{"formula": "polar Pca2₁ HfO₂ containing Mg on 6.25% of cation sites together with compensating O-site vacancies on 3.12% of O sites", "case": "(001)-oriented film at -2% epitaxial strain, biaxial, one Hf₃₀Mg₂O₆₂ special quasirandom structure, uniform switching in which polar layers become spacers and vice versa", "xc": "DFT-PBEsol", "remark": "the same calculation in r2SCAN+rVV10 missed its lab check; real films switch at far lower fields", "intrinsic coercive field for forward switching, from the steepest slope of the energy path [MV/cm]": 12.1, "intrinsic E_c from the steepest slope of the path (backward) [MV/cm]": 6.1}
{"formula": "hydroxylated (-111) face of monoclinic-phase HfO₂ with singly coordinated OH at 2.3 nm⁻² and bridging OH at 2.3 nm⁻²", "case": "band of the umbrella of CH3 bonded to In (2 modes per cell) at the reacting site after the step O-H* + InMe3 → O-InMe2* + CH4, supercell cross-section 1.3 nm²", "xc": "rev-vdW-DF2", "remark": "not checked against measurements; the product may have lower forms", "absolute IR intensity A per cell (E-field perpendicular to the surface) [km/mol]": 1.0}
{"formula": "c-In₂O₃", "case": "(Ga_In + Ga_In) complex, global-minimum configuration found for each charge state", "xc": "DFT-HSE06", "remark": "the pair may not be bound; not checked against measurements", "relaxation volume in charge state 0 [Å^3]": -16.2, "lowest (most negative or least positive) strain derivative of the formation energy among defect orientations, (001) biaxial tension, q = 0 [meV/%]": 166, "upper bound over defect orientations of the formation energy change per unit tensile biaxial strain in the (001) plane, defect charge 0 [meV/%]": 191, "minimum ∂E_form/∂ε over orientations, uniaxial tension along [110] with lateral relaxation, charge state 0 [meV/%]": 33, "maximum ∂E_form/∂ε over orientations, uniaxial tension along [110] with lateral relaxation, charge state 0 [meV/%]": 80}
{"formula": "TaP", "sg": "I4₁md, no. 109", "case": "unsupported (001) film with a thickness of 1.14 nm, made, thickness: 8 atomic layers, termination: asymmetric (Ta on top), top-side adsorbate: ordered O at 9 atoms/nm², temperature: 300 K, transport axis: in-plane <100> with the lower conductance", "xc": "RPBE on rescaled r2SCAN geometries", "remark": "not checked against measurements", "Sharvin conductance per width G_Sh/W at a Fermi-level offset of -0.2 eV [G₀/nm]": 5.83, "Sharvin conductance per width G_Sh/W at a Fermi-level offset of -0.1 eV [G₀/nm]": 4.98, "Sharvin conductance per width G_Sh/W at a Fermi-level offset of +0.1 eV [G₀/nm]": 3.66, "Sharvin conductance per width G_Sh/W at a Fermi-level offset of +0.2 eV [G₀/nm]": 3.48}
{"formula": "aqueous-phase Si–H hydrolysis by H2O in the SiH(SiH₃)F-H cluster model of Si", "case": "pure water, 3 explicit water molecules added, via the associative pathway", "xc": "DLPNO-CCSD(T)/CBS//B3LYP-D4 plus ωB97M-V/SMD solvation", "remark": "this method missed its lab check", "Gibbs free energy barrier at 25 °C (largest rise from the reactants or any preceding minimum) [kJ mol⁻¹]": 84.2, "log10 k (Eyring, per bond, k in s⁻¹, 25 °C, pure water)": -2.0}
{"formula": "reaction Ni(tmeda)Cl2* → Ni(tmeda)Cl* + Cl* on Al/Ni-terminated NiAl(110) precovered with 7.3 CH3 per nm²", "case": "1.64 nm² cell, tmeda: tetramethylethylenediamine", "xc": "RPBE//rev-vdW-DF2", "remark": "any barrier to entering the layer is left out; only an estimate, as no saddle converged; may be bound too weakly, as this method favours another spin", "saddle-point energy with respect to the gaseous reactant [eV]": 1.16}
{"formula": "interstitial H in amorphous Sn-Zn-O with an Sn/Zn atomic ratio of 1/2", "case": "154-atom model no. 4", "xc": "r2SCAN + transition-state theory", "remark": "a learned potential made the glass; the activation energy is too high, to judge by measurements on In-Ga-Zn oxides", "effective activation energy of defect diffusion, charge state +1, 100 to 400 °C [eV]": 1.01, "log10 D_0 (cm²/s), q = +1, 100–400 °C": -2.2}
{"formula": "α-cristobalite SiO₂(101) surface with 4.9 single silanol groups per nm²", "case": "band of the rock of CH3 bonded to N (mixed with the antisymmetric N-C stretch of CH3 bonded to N; torsion of OH bonded to Si; the 2nd highest in wavenumber of 3 such; 9 modes per cell) at the reacting site after the step Hf-O-H* + Hf(NMe2)4 → Hf-O-Hf(NMe2)3* + HNMe2 (earlier: HfCl4 binds at O-H and loses Cl as HCl, then H2O replaces the grafted group's Cl with OH, releasing HCl (three times)), supercell cross-section 1.6 nm²", "xc": "rev-vdW-DF2", "remark": "such values missed their lab check in r2SCAN+rVV10; the product may have lower forms", "harmonic vibrational frequency (intensity-weighted average) [cm^-1]": 1106}
{"formula": "amorphous InGaZnO_x (In/Ga/Zn molar ratio 4/2/3)", "case": "In atom (bonded to 5 O; 3.99 Å from the defect) (the higher in coupling of 2 such) at an O vacancy with one H 2.2 Å away (charge -1; as H on metal; the missing O was bonded to 1 In, 1 Ga and 2 Zn; the metals nearest to the vacant site are Zn at 1.4 Å, Ga at 1.5 Å, Zn at 2.0 Å, In at 2.4 Å and Zn at 3.4 Å)", "xc": "LAK on r2SCAN geometries", "remark": "such values missed their lab check, which had only other elements; a learned potential made the glass; it may ionize in a larger cell; metals trap two of the electrons, and in HSE06 such forms are almost never as stable as charge +1", "¹¹⁵In NMR quadrupolar coupling parameter C_Q [MHz]": 264}
{"formula": "P vacancy near the pseudomorphic In₀.₅Ga₀.₅P/GaAs(001) interface", "case": "d_int = 6.3 Å in In₀.₅Ga₀.₅P (interface #1), 1NN shell: 2 Ga, 2 In", "xc": "DFT-HSE06", "remark": "one site in one model; one charge is only metastable; this method missed its lab check", "E(-1/-2) − E_V, with E_V of GaAs [eV]": 1.35, "energy from the -1/-2 defect transition level up to the GaAs CBM [eV]": -0.10, "E(-1/-2) − E_V, with E_V of In₀.₅Ga₀.₅P [eV]": 1.70, "energy from the -1/-2 defect transition level up to the In₀.₅Ga₀.₅P CBM [eV]": 0.06}
{"formula": "GaN", "case": "(Li_Ga + Ge_Ga) complex, charge -1, atom: Ge with 4 N at 1.82 to 1.90 Å, part of the defect", "xc": "HSE06 ΔSCF on r2SCAN geometries", "remark": "such values missed their lab check", "Ge 2p BE shift referenced to the germanium-on-gallium defect with charge +1 [eV]": -0.99}
{"formula": "B-doped silica glass with B/Si = 4/15 (simulated as Si₃₀B₈O₇₂)", "case": "reaction Si-O + NH3 → Si-NH2 + H-O of one molecule with one Si-O bond, for one representative 1.61 Å Si–O bond, attacked Si coordinated by 4 O, leaving O by 2 Si, Si–O–Si angle 144°", "xc": "rev-vdW-DF2 on r2SCAN+rVV10 geometries", "remark": "the same calculation in r2SCAN+rVV10 missed its lab check on reaction energies; the glass is a bond-switching model", "net reaction energy E_rxn (reference: molecule in vacuum and empty glass matrix, negative values favorable) [eV]": 0.80}